| Formula | Space group | Case | Theory | Remark | Result |
|---|---|---|---|---|---|
| wurtzite-stannite MgCu₂SiS₄ | - | point defect Rh_Cu, 1 in 8 | r²SCAN | - | total spin moment per cell 2 Bohr magnetons; largest local magnetic moment (spin contribution) 1.213 Bohr magnetons |
| Sn2Ge5Si | P1 | - | LDA | - | volume per atom 25 A^3/atom |
| monoclinic Sr₃CaPt₂Cu₂Al₈ | Cm, #8 | - | PET-OMat-S (machine-learned potential) | - | aggregate shear-wave velocity V_S 2.696 km s⁻¹; elastic Debye temperature θ_D 320.2 K |
| tetragonal Li₂MgGeTe₄ | I4̄, #82 | point defect Br_Te, 1 in 16 | HSE12s | - | calculated largest eigenvalue gap in the neighborhood of the Fermi level 0.870 eV; calculated HOMO-LUMO energy gap ΔE_HL 0.870 eV; total spin moment per cell 1 Bohr magnetons; largest local magnetic moment (spin contribution) 0.264 Bohr magnetons |
| hexagonal WRuB₄ | P6̄m2, #187 | - | HSE06 | - | calculated band gap E_g 0.0 eV |
| cubic RbKNaSb | F4̄3m, #216 | (1 1 0) surface plane, 11.5 Å film | PET-OMat-S (machine-learned potential) | - | surface energy γ 0.2 J/m^2 |
| InGaPSb | Cm | (010) surface, 6.3 Å film | r²SCAN | - | mean nearest-neighbour distance 2.481 Å; z_max − z_min of the slab's atomic positions 5.164 Å; shortest interatomic distance 2.325 Å |
| Li | Immm | Hf substituting for Li, 1 in 48 | LDA | - | D(E) averaged from about 0.4 eV below to about 0.4 eV above E_F 0.531 states/eV per atom |
| InAlSe3 | R3m | sheet, 1 layer | HSEsol | doubtful | ionization potential 6.8 eV |
| trigonal NbVC | P3m1, #156 | neutral point defect Nb_V (site 2 of 3), 36-atom cell, from the pure elements | optB88-vdW | doubtful: it includes the strain energy of another functional's geometry | E_f 0.1 eV |
| tetragonal SrSe₃ | P4̄2₁m, #113 | - | PBEsol | - | volume per atom 25 A^3/atom |
| Co3Pt | I4/mmm | (100) surface, 5.4 Å film | HSEsol | doubtful: the cells may be in different spin or electronic states, so their differences needn't come from the stated change | D(E) averaged from about 0.2 eV below to about 0.2 eV above E_F 0.349 states/eV per atom; spin polarisation in the vicinity of the Fermi level -30.48 %; largest local magnetic moment (spin contribution) 2.291 Bohr magnetons |
| orthorhombic RbNa₂H₃ | Immm, #71 | (1 0 0) surface plane, 7.6 Å film | PBEsol | - | surface energy γ 0.3 J/m^2 |
| tetragonal Zr₂Ti₄CrN₇ | I4/mmm, #139 | - | PBEsol | not the ground state | spin polarisation in the vicinity of the Fermi level -0.68 %; Voigt–Reuss–Hill shear modulus 167.6 GPa; Young's modulus E in the Hill approximation 416.1 GPa; elastic stiffness coefficient c11 490.0 GPa; elastic stiffness coefficient c12 199.0 GPa; elastic stiffness coefficient c13 115.7 GPa |
| rhombohedral FrCrSe₂ | R3̄m, #166 | (112̄0) surface plane, 3.9 Å film | optB86b-vdW+U | - | magnetic moment 0.8 μB per atom |
| Rb2LiCrBr6 | P-3m1 | (10-10) surface, 6.3 Å film | LDA | - | largest local magnetic moment (spin contribution) 2.892 Bohr magnetons |